DFT results

Compound; Space group; System; Method; Remark; Highest-frequency Γ mode without LO–TO splitting [1/cm]
Al4NPAs2; Amm2, #38; on the lattice of Ga4NPAs2; PET-MAD-S 1.6 (machine-learned potential); without LO-TO splitting; 541
ZnCu2Cl4; I-42m, #121; at 16 GPa; DFT-PBEsol; without LO-TO splitting; 371
Ti2CuC; P63/mmc, #194; -; DFT-PBEsol; without LO-TO splitting; 637
SrMg2InSn; I4mm, #107; +5.4% shear strain between [110] and [001]; DFT-PBEsol; without LO-TO splitting; 238
Sr6GeO8; Fm-3m, #225; -; DFT-PBEsol; without LO-TO splitting; 480
Ta4Nb4NiPd3; I4mm; at 1.5 GPa; DFT-PBEsol; without LO-TO splitting; 254
RbNaSb2S4; C2, #5; -; MACE-MPA-0 (machine-learned potential); "doubtful: it relaxed to a cell whose proportions differ from the given one's by over 8%; without LO-TO splitting"; 321
BaAl2PbO6; R-3, #148; -; DFT (r2SCAN); without LO-TO splitting; 605
AuInBi; P63mc; -; hybrid DFT (HSE06); without LO-TO splitting; 119
Zn2C; P63/mmc; on the lattice of Al2C; PET-MAD-S 1.6 (machine-learned potential); without LO-TO splitting; 443
Cd2ZnSTe2; I-4m2, #119; -; DFT-PBEsol; without LO-TO splitting; 244
3R-ScCuO2; -; -; DFT-PBEsol; without LO-TO splitting; 693
Zn3AsCl2I; Pm; -; DFT-PBEsol; without LO-TO splitting; 290
LaAu5; F-43m, #216; -; PET-MAD-S 1.6 (machine-learned potential); without LO-TO splitting; 192
La3Y3Zn3Mg2Al; Imm2, #44; -; MACE-MPA-0 (machine-learned potential); without LO-TO splitting; 211
Cd2Sn2AsSb3; C2, #5; +3% uniaxial strain along [100]; SevenNet-l3i5 (machine-learned potential); without LO-TO splitting; 181
Hf2CrN3; Immm, #71; -0.75% biaxial strain in the (001) plane; MACE-MPA-0 (machine-learned potential); without LO-TO splitting; 517
MgCdHg2Se4; Pm, #6; -; PET-MAD-S 1.6 (machine-learned potential); without LO-TO splitting; 274
BiCuO4; Cmmm, #65; -1% biaxial strain in the (001) plane; HISS; "doubtful: it relaxed to a cell whose proportions differ from the given one's by over 8%; without LO-TO splitting"; 795
ZrNi2P2; I4/mmm, #139; +1% biaxial strain in the (100) plane; hybrid DFT (HSE06); without LO-TO splitting; 470
MoMgZn2; P4/mmm, #123; -; PET-OMat-S (machine-learned potential); without LO-TO splitting; 233
Sr3BaS4; Cmmm, #65; -; DFT-PBEsol; without LO-TO splitting; 250
Li2B2ZrO6; R-3m; -; DFT-PBEsol; without LO-TO splitting; 1227
CsSrBiBr6; P312; -1.6% biaxial strain in the (11-20) plane; DFT-PBEsol; without LO-TO splitting; 160